Ti2NiAl [P4/mmm], neutral H interstitial, 32-atom cell by r²SCAN => greatest distance moved by any host atom 0.055 angstrom
PtNi3Si2 [P4mm], neutral Ni vacancy (13-fold site), 24-atom cell by PBEsol => D(E) averaged from about 0.4 eV below to about 0.4 eV above EF 0.272 states/eV per atom
Ti2CrRh [P4/mmm, tetragonal] by LDA => elastic Debye temperature θD 454.6 K
GdYNb2O8 [I-4m2, tetragonal] by HSE06 => maximum site-projected spin moment 6.844 Bohr magnetons